{"formula": "intermetallic TaRh2Al", "sg": "No. 139", "case": "neutral Al-on-Rh antisite defect (Al_{Rh}), 32 atoms/cell", "xc": "r²SCAN", "average nearest-neighbor outward relaxation at the defect site [angstrom]": 0.009, "maximum host-atom displacement [angstrom]": 0.084}
{"formula": "HfSnO4", "sg": "Pmmm", "case": "neutral O vacancy (next to 1 Hf and 2 Sn), 24-atom cell", "xc": "PBEsol", "average nearest-neighbor outward relaxation at the defect site [angstrom]": -0.026, "maximum host-atom displacement [angstrom]": 0.270}
{"formula": "barium terbium palladium oxide BaTb2PdO5", "sg": "No. 127", "case": "neutral Pd-on-Ba antisite defect (Pd_{Ba}), 36 atoms/cell", "xc": "PBEsol", "average nearest-neighbor outward relaxation at the defect site [angstrom]": 0.086, "maximum host-atom displacement [angstrom]": 0.166}
{"formula": "Sn3GeO8", "sg": "No. 8", "case": "neutral missing O atom (v_{O}) (site 5 of 8), 36 atoms/cell", "xc": "HSE06", "average nearest-neighbor outward relaxation at the defect site [angstrom]": -0.020, "maximum host-atom displacement [angstrom]": 0.173}
{"formula": "intermetallic Nb2RhCo2", "sg": "No. 127", "case": "neutral Nb-on-Rh antisite defect (Nb_{Rh}), 30 atoms/cell", "xc": "r²SCAN", "average nearest-neighbor outward relaxation at the defect site [angstrom]": 0.014, "maximum host-atom displacement [angstrom]": 0.296}
{"formula": "hafnium platinum silicide Hf2PtSi2", "sg": "No. 127", "case": "neutral missing Pt atom (v_{Pt}), 40 atoms/cell", "xc": "r²SCAN", "average nearest-neighbor outward relaxation at the defect site [angstrom]": -0.103, "maximum host-atom displacement [angstrom]": 0.103}
{"formula": "intermetallic La3Pt2Zn4", "sg": "No. 12", "case": "neutral missing Zn atom (v_{Zn}) (next to 1 Pt and 2 Zn), 27 atoms/cell", "xc": "r²SCAN", "average nearest-neighbor outward relaxation at the defect site [angstrom]": 0.078, "maximum host-atom displacement [angstrom]": 0.138}
{"formula": "Sn4AsSeS2", "sg": "No. 10", "case": "neutral S-on-As antisite defect (S_{As}), 32 atoms/cell", "xc": "r²SCAN", "average nearest-neighbor outward relaxation at the defect site [angstrom]": 0.038, "maximum host-atom displacement [angstrom]": 0.167}
{"formula": "Pb3S2Se", "sg": "No. 8", "case": "neutral missing Se atom (v_{Se}) (site 2 of 2), 36 atoms/cell", "xc": "r²SCAN", "average nearest-neighbor outward relaxation at the defect site [angstrom]": -0.122, "maximum host-atom displacement [angstrom]": 0.564}
{"formula": "zirconium palladium telluride Zr6PdTe2", "sg": "No. 157", "case": "neutral missing Zr atom (v_{Zr}) (12-fold site), 27 atoms/cell", "xc": "r²SCAN", "average nearest-neighbor outward relaxation at the defect site [angstrom]": -0.038, "maximum host-atom displacement [angstrom]": 0.229}
{"formula": "Ba2SiS4", "sg": "Ama2", "case": "neutral Ba vacancy (6-fold site), 28-atom cell", "xc": "HSE06", "average nearest-neighbor outward relaxation at the defect site [angstrom]": 0.086, "maximum host-atom displacement [angstrom]": 0.566}
{"formula": "InGaSeTe", "sg": "No. 156", "case": "neutral missing Se atom (v_{Se}) (site 1 of 3), 36 atoms/cell", "xc": "r²SCAN+D3(BJ)", "average nearest-neighbor outward relaxation at the defect site [angstrom]": -0.344, "maximum host-atom displacement [angstrom]": 0.344}
{"formula": "intermetallic Pt2Ni2Cu2Al9", "sg": "No. 156", "case": "neutral missing Pt atom (v_{Pt}) (site 1 of 2), 45 atoms/cell", "xc": "r²SCAN", "average nearest-neighbor outward relaxation at the defect site [angstrom]": -0.066, "maximum host-atom displacement [angstrom]": 0.167}
{"formula": "ScGeSbTe4", "sg": "No. 1", "case": "neutral missing Ge atom (v_{Ge}) (site 2 of 2), 28 atoms/cell", "xc": "PBEsol", "average nearest-neighbor outward relaxation at the defect site [angstrom]": 0.037, "maximum host-atom displacement [angstrom]": 1.075}
{"formula": "RbLi2SbSe4", "sg": "No. 121", "case": "neutral missing Sb atom (v_{Sb}), 64 atoms/cell", "xc": "r²SCAN", "average nearest-neighbor outward relaxation at the defect site [angstrom]": -0.714, "maximum host-atom displacement [angstrom]": 1.923}
{"formula": "zinc chromium tin oxide ZnCr2SnO6", "sg": "No. 146", "case": "neutral missing O atom (v_{O}) (site 1 of 2), 40 atoms/cell", "xc": "HSE06", "average nearest-neighbor outward relaxation at the defect site [angstrom]": -0.013, "maximum host-atom displacement [angstrom]": 0.300}
{"formula": "Li4Sr3Ge2N6", "sg": "No. 12", "case": "neutral missing Ge atom (v_{Ge}), 45 atoms/cell", "xc": "r²SCAN", "average nearest-neighbor outward relaxation at the defect site [angstrom]": 0.198, "maximum host-atom displacement [angstrom]": 0.267}
{"formula": "WV3SeTe7", "sg": "No. 160", "case": "neutral missing vanadium atom (Va_{V}) (site 2 of 3), 36 atoms/cell", "xc": "r²SCAN+rVV10", "average nearest-neighbor outward relaxation at the defect site [angstrom]": 0.604, "maximum host-atom displacement [angstrom]": 1.603}
{"formula": "barium copper antimonide BaCu2Sb2", "sg": "No. 129", "case": "neutral missing Sb atom (v_{Sb}) (4-fold site), 30 atoms/cell", "xc": "r²SCAN", "average nearest-neighbor outward relaxation at the defect site [angstrom]": 0.165, "maximum host-atom displacement [angstrom]": 0.182}
{"formula": "GeSi3C3Sn", "sg": "C2", "case": "neutral C vacancy (site 4 of 4), 32-atom cell", "xc": "HSE06", "average nearest-neighbor outward relaxation at the defect site [angstrom]": 0.100, "maximum host-atom displacement [angstrom]": 0.310}
{"formula": "SrSnGeO5", "sg": "No. 15", "case": "neutral missing Sn atom (v_{Sn}), 32 atoms/cell", "xc": "PBEsol", "average nearest-neighbor outward relaxation at the defect site [angstrom]": -0.045, "maximum host-atom displacement [angstrom]": 0.676}
{"formula": "HfPt2S2Se4", "sg": "No. 156", "case": "neutral missing Se atom (v_{Se}) (site 3 of 4), 36 atoms/cell", "xc": "r²SCAN+D3(BJ)", "average nearest-neighbor outward relaxation at the defect site [angstrom]": 0.064, "maximum host-atom displacement [angstrom]": 0.092}
{"formula": "intermetallic Mn3FePt2Ni6", "sg": "No. 25", "case": "neutral Mn-on-Ni antisite defect (Mn_{Ni}) (site 3 of 3), 24 atoms/cell", "xc": "PBEsol", "remark": "doubtful", "average nearest-neighbor outward relaxation at the defect site [angstrom]": 0.004, "maximum host-atom displacement [angstrom]": 0.028}
{"formula": "In7As3Sb4", "sg": "No. 8", "case": "neutral In-on-As antisite defect (In_{As}) (site 2 of 3), 42 atoms/cell", "xc": "r²SCAN", "average nearest-neighbor outward relaxation at the defect site [angstrom]": 0.090, "maximum host-atom displacement [angstrom]": 0.120}
{"formula": "antifluorite lithium sulfide", "sg": "No. 225", "case": "neutral missing S atom (v_{S}), 48 atoms/cell", "xc": "PBEsol", "average nearest-neighbor outward relaxation at the defect site [angstrom]": 0.005, "maximum host-atom displacement [angstrom]": 0.006}
{"formula": "lanthanum ruthenium rhodium arsenide LaRuRhAs2", "sg": "No. 119", "case": "neutral missing Rh atom (v_{Rh}), 25 atoms/cell", "xc": "r²SCAN", "average nearest-neighbor outward relaxation at the defect site [angstrom]": -0.282, "maximum host-atom displacement [angstrom]": 0.283}
{"formula": "Pb4SeTe3", "sg": "Pm", "case": "neutral Pb vacancy (site 1 of 4), 32-atom cell", "xc": "r²SCAN", "remark": "doubtful: the cells may differ in a second way, such as a distortion that only some of them made, so their differences needn't come from the stated change", "average nearest-neighbor outward relaxation at the defect site [angstrom]": 0.048, "maximum host-atom displacement [angstrom]": 0.488}
{"formula": "intermetallic TiMoCo6", "sg": "No. 25", "case": "neutral Mo-on-Ti antisite defect (Mo_{Ti}), 32 atoms/cell", "xc": "PBEsol", "average nearest-neighbor outward relaxation at the defect site [angstrom]": -0.009, "maximum host-atom displacement [angstrom]": 0.019}
{"formula": "KP2BiS6", "sg": "P21", "case": "neutral P vacancy (site 2 of 2), 40-atom cell", "xc": "HSE06", "average nearest-neighbor outward relaxation at the defect site [angstrom]": -0.388, "maximum host-atom displacement [angstrom]": 1.583}
{"formula": "intermetallic La3NiIn5", "sg": "No. 157", "case": "neutral Ni-on-In antisite defect (Ni_{In}) (9-fold site), 27 atoms/cell", "xc": "r²SCAN", "average nearest-neighbor outward relaxation at the defect site [angstrom]": -0.129, "maximum host-atom displacement [angstrom]": 0.169}
{"formula": "Hg2Zn2OF6", "sg": "Fd-3m", "case": "neutral F vacancy, 44-atom cell", "xc": "r²SCAN", "average nearest-neighbor outward relaxation at the defect site [angstrom]": 0.106, "maximum host-atom displacement [angstrom]": 0.126}
{"formula": "Ga5Al3N4P4", "sg": "No. 6", "case": "neutral missing P atom (v_{P}) (site 4 of 4), 32 atoms/cell", "xc": "r²SCAN", "average nearest-neighbor outward relaxation at the defect site [angstrom]": -0.077, "maximum host-atom displacement [angstrom]": 0.559}